single Ni adatom at an A step (with a square microfacet) of Ir(111) by transition-state theory on PBEsol with r2SCAN+rVV10's prefactor (remark: the same calculation in r2SCAN+rVV10 missed its lab check on barriers; functionals disagree on its spin; the prefactor is assumed, and may be tenfold off) → Γex per path for step descent at 25 °C 1.3e-06 s⁻¹, Γex per path for step descent at 100 °C 0.0064 s⁻¹, Γex per path for step descent at 250 °C 100 s⁻¹, Γex per path for step descent at 400 °C 22000 s⁻¹
pentatitanium trisilicide (space group P63/mcm), S interstitial (S_{i}), under 1 bar of S2, if no compound forms by RPBE on rescaled r2SCAN geometries (remark: not checked against measurements; beyond the dilute limit, so only a formal value) → log₁₀ solubility of S (S/host atomic ratio) at 100 °C 36.0, log₁₀ solubility of S (S/host atomic ratio) at 400 °C 17.3, log₁₀ solubility of S (S/host atomic ratio) at 800 °C 8.7
cubic diamond (carbon), substitutional B next to substitutional O (BC–OC), charge -2, spin 1/2, about C1 symmetry, nucleus: C with 3 C at 1.45 to 1.47 Å, 2.95 Å from the atom with the most spin by PBEsol on HSE06 geometries → carbon-13 contact hyperfine coupling 64.4 MHz, axial component b of the carbon-13 hyperfine tensor (A∥ = a + 2b) 23.4 MHz, local spin population from Voronoi analysis 0.198 electrons
Si(110) surface capped with one H per outermost atom and then modified by adding HF at an areal density of 4.8 nm⁻², recoil ejection of SiF3 from the surface, kick along the outward normal to the group SiF3 as a whole, which has 1 Si-Si bond to the surface and whose Si lies 1.43 Å below the highest atom, 1.25 nm² cell at 0 K by RPBE on r2SCAN geometries (remark: the same calculation in r2SCAN missed its lab check on differences between elements' cohesive energies) → E_removal (neutral SiF3 to infinite separation, unrelaxed) 2.70 eV
a 3-atom Nb cluster on monolayer MoTe2, lowest form found, unreacted with the surface by rev-vdW-DF2 (remark: the same calculation in r2SCAN+rVV10 missed its lab check; rests on an intact structure that is metastable against reacting with the surface; the program warned about an electronic state) → Eb/n relative to isolated adatoms (positive = attractive) 1.87 eV, adatom detachment energy (one atom, final state an isolated adatom) 3.28 eV
non-crystalline Ga-Zn oxide of metal composition Ga:Zn = 5:1, O atom (bonded to 2 Ga and 1 Zn at 1.84 to 1.99 Å), defect-free, quenched sample 4 by LAK on r2SCAN geometries (remark: such values missed their lab check; a learned potential made the glass) → oxygen-17 quadrupolar coupling C_Q 5.80 MHz
amorphous In-Ga-Zn oxide (In:Ga:Zn = 2:1:1), In atom (neighbours O at 2.07, 2.11, 2.11, 2.18 and 2.31 Å; nearest metal In at 3.27 Å; 2.18 Å from the defect) at an O vacancy (charge +2; the missing O was bonded to 3 In and 1 Zn; nearest metals In at 2.2 Å, In at 2.4 Å, In at 2.4 Å, Zn at 2.9 Å and Ga at 3.5 Å) by LAK on r2SCAN geometries (remark: such values missed their lab check, which had only other elements; a learned potential made the glass; includes a lasting rearrangement of the glass) → C_Q(¹¹⁵In) -268 MHz, asymmetry parameter η of the electric field gradient tensor 0.73
bare wurtzite ZnO(10-10), ordered monolayer of the sulfonic acid C18H38O3S (R-SO3H → RSO3* + H*, R = octadecyl, H* on a surface anion), 2.98 molecules per nm², 1 per cell by rev-vdW-DF2 → total number of gauche linkages in the tails 0 per cell, number of adsorbate–surface bonds averaged over the molecules 2 per molecule, average O–Zn bond length (molecule–surface) 2.01 Å
substitutional nitrogen impurity (N_O) in an amorphous oxide of Ga and Zn in the atomic ratio 1:2, mean over 3 sites with 4 Zn around the replaced O by HSE (remark: a learned potential made the glass; not checked against measurements, and a related check on crystals missed) → ΔE_rxn of O vacancy filling (½N2 reference, charge 0 → -1, EF = EC, negative when favored) 0.17 eV, ΔE_rxn of O vacancy filling (½N2 reference, charge +2 → -1, EF = EC, negative when favored) -0.55 eV
SiH4* dissociation to SiH3* + H* on Cl/Ru(0001) with 6.9 Cl atoms/nm², 1.02 nm² cell by harmonic transition-state theory on r2SCAN+rVV10//rev-vdW-DF2 (remark: the same calculation in rev-vdW-DF2 missed its lab check on clean surfaces' barriers) → log10(k_rev/s⁻¹) at 300 °C, per site at unit coverages 8.9
SiClF3* dissociation to SiF3* + Cl* on the CoSi2(110) surface exposing both Co and Si by RPBE//rev-vdW-DF2 (remark: not checked against measurements) → energy of reaction with all species adsorbed separately -0.44 eV
pristine (0001) facet of Co, ordered monolayer of the sulfonic acid C6H6O3S (R-SO3H → RSO3* + ½ H2, R = phenyl) by optB88-vdW on rev-vdW-DF2 geometries (remark: this kind of calculation missed its lab check) → coverage Γ of lowest E per molecule (tested at 3.17, 3.81 and 4.76) 4.76 molecules/nm²
O-atom transfer CuI(g) + N2O(g) → CuOI(g) + N2(g) by ωB97X-D3(BJ) → Hirshfeld stockholder charge of the first reactant's copper atom 0.36 e, bond distance d(N–O) (reactant 2, reacting bond) 1.18 Å, MBO of the reacting N–O bond in reactant 2 1.74, q_Hirshfeld(N) at the reaction site in reactant 2 0.22 e
non-crystalline In-Zn oxide of metal composition In:Zn = 2:1, O atom (bonded to 1 In and 3 Zn; 3.76 Å from the defect) at an O vacancy holding one H (charge +1; as H on metal; the missing O was bonded to 3 In and 1 Zn; nearest metals In at 2.0 Å, Zn at 2.2 Å, In at 2.2 Å, In at 2.7 Å and Zn at 3.3 Å) by r²SCAN (remark: such values missed their lab check; a learned potential made the glass; the sign means little, as η is near 1) → oxygen-17 quadrupolar coupling C_Q 0.92 MHz, asymmetry parameter η of the electric field gradient tensor 0.98
magnesium aluminate spinel (space group Fd-3m), Au interstitial (Au_{i}) by DD-RSH-CAM (remark: a lower state may be missing; a further charge may be stable; this method missed its lab check) → lowest stable defect charge state -1 e
reaction TiCpCl3* → Ti(cyclo[CCHCHCHCH])Cl3* + H* on Al-terminated Al3Ti(110) precovered with 2.9 CH3CH(CH2)CH3 per nm², 1.4 nm² cell by harmonic transition-state theory on optB88-vdW//rev-vdW-DF2 (remark: the same calculation in rev-vdW-DF2 missed its lab check on clean surfaces' barriers; the program warned about an electronic state; the layer rearranges into a higher form than its reference, and a lower one may exist; the search may have missed a lower arrangement of the layer; may be too fast, as any rise to the separated fragments isn't counted) → log10 of the forward rate coefficient in s⁻¹ at 200 °C 0.3, log10 of the forward rate coefficient in s⁻¹ at 300 °C 2.3, log10 of the forward rate coefficient in s⁻¹ at 400 °C 3.8
MoCl4* + SiH3* → MoCl3* + SiH3Cl* on Mo5Si3(110) (Si termination) by harmonic transition-state theory on optB88-vdW//rev-vdW-DF2 (remark: the same calculation in rev-vdW-DF2 missed its lab check on barriers; the barrier may be far too high, as the path may not begin at the reactant's lowest pose; the path may not begin at the reactant's pose) → log10(k_rev/s⁻¹) at 300 °C, per site at unit coverages -2.9
SiH3 adsorbed on F-precovered Rh(111) with 11.9 F atoms per nm², 1.01 nm² cell by optB88-vdW//rev-vdW-DF2 (remark: the same calculation in rev-vdW-DF2 missed its lab check on clean surfaces; an adsorbed state may be short-lived) → formation energy ΔEf with respect to gaseous SiH4 and H2 -0.45 eV
O vacancy near the interface of Al2O3 on cation-terminated In0.5Ga0.5As(001), 0.1 Å into the In0.5Ga0.5As from interface 1, the upper cation-terminated (001) face of In0.5Ga0.5As against Al2O3 by TASK (remark: one site in one model; shallow levels aren't counted) → stable charge state across the In0.5Ga0.5As band gap 0.00 e
perovskite cell of 8 BaZrO3 units with co-substitution of 1 Zr by Al and 1 O by F, lowest arrangement found, stress-free, space group P4, pseudocubic axes a ≤ b ≤ c by GGA-PBEsol (remark: the same calculation in PBEsol on the r2SCAN+rVV10 structure missed its lab check; its symmetry isn't settled) → high-frequency dielectric constant along a 4.78, bb component of the electronic dielectric tensor 4.78, high-frequency relative permittivity parallel to the c axis 4.77
an extra Br atom in amorphous Ru50Ta50, in one cell, at the highest saddle of the easiest endless path, with nearby atoms Ru 2.36, Ru 2.42, Ta 2.54, Ta 2.54, Ta 2.61, Ta 2.64 Å away, without zero-point energy by RPBE on rescaled r2SCAN geometries (remark: not checked against measurements; for H in metallic glasses such barriers are mostly above the measured ones; a learned potential made the glass) → per-atom permeation barrier relative to gaseous Br2 4.59 eV
gas-phase addition MoOCl4 + SiH3N(CH3)2 → Mo(N(CH3)2)(SiH3O)Cl4 by transition-state theory with Eckart tunneling on ωB97M-V//ωB97X-D3(BJ) (remark: not checked against measurements; may be far slower at low pressure) → log10 of the bimolecular rate constant in cm³/(molecule·s) at 100 °C (high-pressure limit) -27.3, log10 of the bimolecular rate constant in cm³/(molecule·s) at 200 °C (high-pressure limit) -25.0, log10 of the bimolecular rate constant in cm³/(molecule·s) at 300 °C (high-pressure limit) -23.4, log10 of the bimolecular rate constant in cm³/(molecule·s) at 400 °C (high-pressure limit) -22.3
CdSe (space group F-43m), in tension along [111], other stresses relaxed by r²SCAN → minimum eigenvalue of the acoustic tensor at 15% tensile strain 5.2 GPa
am-Ga2O3, Ga atom (with a share of the trapped electrons; neighbours O at 1.95, 1.97 and 2.05 Å; nearest metal Ga at 2.46 Å; 1.43 Å from the defect) at an O vacancy (charge 0; the missing O was bonded to 3 Ga; nearest metals Ga at 1.4 Å, Ga at 1.5 Å, Ga at 2.8 Å, Ga at 3.2 Å and Ga at 3.3 Å) by r²SCAN (remark: such values missed their lab check; a learned potential made the glass) → quadrupole interaction constant C_Q of the ⁷¹Ga nucleus 33.5 MHz, asymmetry parameter η of the electric field gradient tensor 0.72